The (001) surface of Au3CuIn [Pmmn] (15.6 Å film) was studied in DFT-PBEsol, where its calculated band gap equals 0.00 eV.

Nb8Au [I4/mmm] was studied in optB88-vdW, where its calculated band gap equals 0.00 eV.

BaIrSbO6 [P312] was studied in vdW-DF-cx, where its calculated band gap equals 0.00 eV.

The (001) surface plane of IrRh8 [I4/mmm] (d_slab = 5.7 Å) was studied in r2SCAN+D3(BJ)+SOC, where its calculated band gap equals 0.00 eV.

The (100) surface plane of CoGaGe [P4/nmm] (d_slab = 3.9 Å) was studied in DFT-HSE06, where its calculated band gap equals 0.00 eV.

Within DFT-HSE06, the (110) surface plane of Sc5As4Se [I4/m] (d_slab = 12.1 Å) is found to have a calculated band gap of 0.00 eV.

Within DFT-HSE06, the (100) surface plane of SrAuBi2 [P4/nmm] (d_slab = 7.1 Å) is found to have a calculated band gap of 0.00 eV.

The (010) surface plane of Cs2TeO2F4 [C2/m] (d_slab = 12.5 Å) was studied in DFT-HSE06, where its calculated band gap equals 5.10 eV.

The (100) surface of Sc2AgGa2 [P4/mbm] (10.1 Å film) was studied in DFT-HSE06, where its calculated band gap equals 0.00 eV.

A 2D sheet of TiP2S6 [R3] (2L) was studied in r2SCAN+D3(BJ), where its calculated band gap equals 1.53 eV.

Within HISS+SOC, Mg2HgHf3Ti3Ag3 [Cmm2] is found to have a calculated band gap of 0.00 eV.

The (110) surface plane of RbAlO2 [I-42d] (d_slab = 15.8 Å) was studied in HSE12s, where its calculated band gap equals 4.58 eV.